Simulation summary

According to HSE03, cubic CaCu₄In in F4̄3m (-0.75% axial strain in the [001] direction) has a frequency of the lowest Γ-point optical mode (negative values denote imaginary frequencies) of 99.30 cm-1.

At the PET-OMat-S (machine-learned potential) level, tetragonal In₂BP₃ in I4̄m2 shows a volume of 20.7 Å³ per atom.

At the rVV10 level, trigonal ordered HfS₀.₅SeTe₀.₅ in P3m1 shows a volume of 26.6 Å³ per atom.

According to r2SCAN, orthorhombic Cs₂HgI in Cmcm (with the lattice vectors of Cs₂HgBr) (remark: without LO-TO splitting) has a highest phonon wavenumber at q = 0 (without LO–TO splitting) of 84 cm-1.

At the PBEsol level, tetragonal Cs₂NaAsBr₅Cl in I4mm shows an average electron effective mass of 0.41 m_0.

According to LDA, monoclinic Ti₄CO in P2/m (remark: without LO-TO splitting) has a highest phonon wavenumber at q = 0 (without LO–TO splitting) of 672 cm-1.

At the HSE06 level, Ti2W in I4/mmm (+1.5% biaxial strain in the (001) plane) shows a volume of 16.7 Å³ per atom.

At the rVV10 level, CuSe in Pmmn (on the lattice of CuTe) shows an electronic density of states near the Fermi level (within about 0.2 eV) of 0.743 states/eV per atom.

According to LDA, tetragonal Cs₂AgCl₇ in I4/mmm has a theoretical bandgap of 0.86 eV.

At the r²SCAN+rVV10 level, monoclinic ordered Sn₀.₅Ge₀.₅S₀.₂₅Te₀.₅Se₀.₂₅ in Pm shows a harmonic mean of the directional hole effective masses of 0.538 m_0, a highest Γ-point phonon frequency of the simulation cell of 260.2 cm-1 and an excess enthalpy over a mechanical mixture of Pm Sn₂Ge₂SSe₃ and Pm Sn₂Ge₂STe₃ of 16.98 meV/atom.

According to vdW-DF-C09, CdNbIr2 in P4/mmm has a theoretical bandgap of 0.00 eV.

At the HSEsol level, MgVGe in P4/nmm shows a volume of 16.2 Å³ per atom.